Calculated properties

- Bi$_{3}$La$_{4}$Mg$_{4}$SbO$_{2}$ in Amm2: DFT-LDA (remark: doubtful: it includes the strain energy of another functional's geometry) energy of mixing from Mg2La2Sb2O and Mg2La2Bi2O in the I4/mmm structure 1.274 meV/atom